formula & symmetry & case & method & remark & result \\
\hline
TiTaCo$_{2}$Al$_{4}$ & P4mm & - & hybrid DFT (HSE06) & - & density of states within about 0.4 eV of the Fermi energy 0.420 states/eV per atom \\
NpSbSe & P4/nmm & - & SCAN+rVV10 & - & density of states within about 0.4 eV of the Fermi energy 1.859 states/eV per atom; electron spin polarization in an energy window around E$_{F}$ 92.05 %; largest on-site spin moment 3.938 μ_B \\
TiRu3O8 & P2/m & neutral O vacancy (site 4 of 4), 48-atom cell & DFT (r2SCAN) & - & density of states within about 0.4 eV of the Fermi energy 0.581 states/eV per atom \\
TiCu2Al & Fm-3m & Ge substituting for Ti, 1 in 8 & r2SCAN+SOC & - & density of states within about 0.4 eV of the Fermi energy 0.350 states/eV per atom \\
Al$_{4}$Hf$_{2}$ZrC$_{6}$ & R$\bar{3}$m & neutral Zr vacancy ($\mathrm{V_{Zr}}$), 52-atom supercell & hybrid DFT (HSE06) & - & density of states within about 0.4 eV of the Fermi energy 0.203 states/eV per atom \\
Mg$_{9}$LaY$_{2}$ & C2/m & neutral Mg vacancy ($\mathrm{V_{Mg}}$) (site 1 of 3), 36-atom supercell & OFR2 & - & density of states within about 0.4 eV of the Fermi energy 0.917 states/eV per atom \\
ordered PtSSe$_{0.6}$Te$_{0.4}$ & P3m1 & - & rVV10 & - & density of states within about 0.4 eV of the Fermi energy 0.310 states/eV per atom \\
purple gold (AuAl$_{2}$) & - & Hf substitutional on Au ($\mathrm{Hf_{Au}}$), substitution level 1/16 & hybrid DFT (HSE06) & doubtful & density of states within about 0.4 eV of the Fermi energy 0.262 states/eV per atom \\